Computed values

Compound, Space group, System, Theory, Remark, Formation enthalpy [eV]
CrHf5N6, "P2/m, monoclinic", "neutral Hf vacancy defect (site 1 of 3), 24-atom supercell, referenced to the pure elements", PBEsol, doubtful, 2.7
Zn4SSe3, "P3m1, trigonal", "neutral Se vacancy defect (site 3 of 3), 32-atom supercell, referenced to the pure elements", PBEsol, -, 3.5
CsMnO6At, P312, "neutral Cu interstitial, 27-atom cell, from the pure elements", HSE06, doubtful: it includes the strain energy of another functional's geometry, 1.8
Al2Ga4As3Sb3, "P3m1, trigonal", "neutral Ga on the As site (site 3 of 3), 36-atom supercell, referenced to the pure elements", LDA, doubtful: it includes the strain energy of another functional's geometry, 2.1
Ti4AgIn3, I4/mmm, "neutral Ag vacancy, 32-atom cell, from the pure elements", HSE06, doubtful: it includes the strain energy of another functional's geometry, 1.8
AlPt4Sr2Ge3, "P-4m2, tetragonal", "neutral Ge vacancy defect (5-fold site), 30-atom supercell, referenced to the pure elements", r²SCAN, -, 1.8
zinc-blende AlAs, F-43m, "neutral O interstitial, 32-atom cell, Al-rich", LDA, doubtful: it includes the strain energy of another functional's geometry, -1.8
Cu2TiGe, "P4/mmm, tetragonal", "neutral O at an interstitial site, 32-atom supercell, referenced to the pure elements", r²SCAN, -, -3.2